formula, symmetry, case, theory, remark, result
Zn3SrBaO5, Amm2, -, WC, -, DOS within ~0.2 eV of EF 0.094 states/eV per atom
AlFe2Si, P4/mmm, -3.6% biaxial strain in the (100) plane, MS-B86bl, -, DOS within ~0.2 eV of EF 0.707 states/eV per atom; ⟨vF⟩ 3.046 10⁵ m/s; strain energy 38.45 meV per atom; average in-plane stress (tensile positive) -16.80 GPa
CuMoTiHf, P4mm, -, r²SCAN, -, DOS within ~0.2 eV of EF 0.871 states/eV per atom; ⟨vF⟩ 3.676 10⁵ m/s
ScNi4Cu, F-43m, at 4 GPa, r²SCAN, -, DOS within ~0.2 eV of EF 0.981 states/eV per atom
titanium ditelluride, R-3m, -, HSE12, -, DOS within ~0.2 eV of EF 0.244 states/eV per atom; ⟨vF⟩ 5.012 10⁵ m/s
RuNb2TiN4, P-3m1, on the lattice of TiMo2RuN4, r²SCAN, -, DOS within ~0.2 eV of EF 0.558 states/eV per atom
InAlZr2, Pmmm, -, GGA-PBEsol, -, DOS within ~0.2 eV of EF 0.733 states/eV per atom; ⟨vF⟩ 3.998 10⁵ m/s; G_VRH 52.84 GPa; E_Hill 136.2 GPa; free-carrier plasma energy averaged over all directions 4.830 eV; ρ0λ averaged over transport directions 11.08 10⁻¹⁶ Ω m²
FeNiAl2, P4/mmm, -, GGA-PBEsol, -, DOS within ~0.2 eV of EF 0.564 states/eV per atom; ⟨vF⟩ 3.062 10⁵ m/s
Zr3SSeTe4, P3m1, +2% biaxial strain in the (0001) plane, GGA-PBEsol, -, DOS within ~0.2 eV of EF 0.168 states/eV per atom
WTa2CO2, Amm2, -, GGA-PBEsol, -, DOS within ~0.2 eV of EF 0.527 states/eV per atom; free-carrier plasma energy averaged over all directions 3.989 eV; ρ0λ averaged over transport directions 11.55 10⁻¹⁶ Ω m²
In3Al2N3As2, R3m, at 1.5 GPa, AM05, -, DOS within ~0.2 eV of EF 0.157 states/eV per atom
AlRh2Ta, P4/mmm, on the lattice of WRh2Al, r2SCAN+rVV10+SOC, -, DOS within ~0.2 eV of EF 0.435 states/eV per atom; ⟨vF⟩ 6.705 10⁵ m/s
Pt3SSe2Te3, P3m1, +2% uniaxial strain along [1-100], MS1, doubtful, DOS within ~0.2 eV of EF 0.305 states/eV per atom
Rh3Pt, P4/mmm, -, DFT-LDA, -, DOS within ~0.2 eV of EF 1.379 states/eV per atom; ⟨vF⟩ 4.050 10⁵ m/s
Sc3Zn2Ga, P-3m1, "+1.6% biaxial strain in the (0001) plane, other dimensions held", r2SCAN+rVV10, -, DOS within ~0.2 eV of EF 0.685 states/eV per atom
Al3In, C2/m, -, DFT-LDA, -, DOS within ~0.2 eV of EF 0.431 states/eV per atom; ⟨vF⟩ 12.23 10⁵ m/s
Cu4CaP2, R-3m, +1% biaxial strain in the (0001) plane, r2SCAN+D3(BJ)-ATM, -, DOS within ~0.2 eV of EF 0.170 states/eV per atom; strain energy 2.341 meV per atom; average in-plane stress (tensile positive) 2.486 GPa
MnNb4, I4/m, +2% biaxial strain in the (001) plane, HSE, -, DOS within ~0.2 eV of EF 0.705 states/eV per atom; strain energy 10.74 meV per atom; average in-plane stress (tensile positive) 5.340 GPa
Ni2CuSi, I4/mmm, -, rev-vdW-DF2, -, DOS within ~0.2 eV of EF 0.543 states/eV per atom; ⟨vF⟩ 5.041 10⁵ m/s
NaO2F2, C2/m, -, PBEsol+D3(BJ), -, DOS within ~0.2 eV of EF 0.428 states/eV per atom
Zr2WHfC4, Pmmm, on the lattice of HfWTi2C4, AM05, -, DOS within ~0.2 eV of EF 0.298 states/eV per atom
Al4YSr, F-43m, +0.5% biaxial strain in the (110) plane, HSE, -, DOS within ~0.2 eV of EF 0.465 states/eV per atom; strain energy 0.487 meV per atom; average in-plane stress (tensile positive) 0.738 GPa
Ta2AlC MAX phase, P63/mmc, -1% biaxial strain in the (11-20) plane, LAK, -, DOS within ~0.2 eV of EF 0.289 states/eV per atom
WNb, Cmmm, -, LAK, -, DOS within ~0.2 eV of EF 0.772 states/eV per atom; ⟨vF⟩ 6.260 10⁵ m/s; free-carrier plasma energy averaged over all directions 7.614 eV; ρ0λ averaged over transport directions 6.701 10⁻¹⁶ Ω m²
PtZr2Ti, Ama2, -, r²SCAN, -, DOS within ~0.2 eV of EF 1.106 states/eV per atom
Si3CSn2, Imm2, +0.75% biaxial strain in the (100) plane, mBEEF, -, DOS within ~0.2 eV of EF 0.116 states/eV per atom
NbV, Cmmm, -, r²SCAN, -, DOS within ~0.2 eV of EF 1.480 states/eV per atom; ⟨vF⟩ 4.222 10⁵ m/s; free-carrier plasma energy averaged over all directions 7.495 eV; ρ0λ averaged over transport directions 4.456 10⁻¹⁶ Ω m²
Sc2PdAg, Fm-3m, -, BEEF-vdW, -, DOS within ~0.2 eV of EF 0.868 states/eV per atom; ⟨vF⟩ 4.405 10⁵ m/s
TaPSe, Immm, -, optB88-vdW, -, DOS within ~0.2 eV of EF 0.369 states/eV per atom
Ge3Sn6C, R3m, -, HSEsol, -, DOS within ~0.2 eV of EF 0.105 states/eV per atom
ZnRh3, Pmmm, -, BEEF-vdW, -, DOS within ~0.2 eV of EF 1.220 states/eV per atom; ⟨vF⟩ 2.622 10⁵ m/s; free-carrier plasma energy averaged over all directions 4.834 eV; ρ0λ averaged over transport directions 7.824 10⁻¹⁶ Ω m²
ZnMgSc2, P4/mmm, on the lattice of Sc2AgZn, r²SCAN, -, DOS within ~0.2 eV of EF 0.911 states/eV per atom; ⟨vF⟩ 2.584 10⁵ m/s; free-carrier plasma energy averaged over all directions 3.661 eV; basal-plane Drude plasma energy ħω_p 3.705 eV; unscreened plasma frequency along c 3.571 eV; ρ0λ averaged over transport directions 13.55 10⁻¹⁶ Ω m²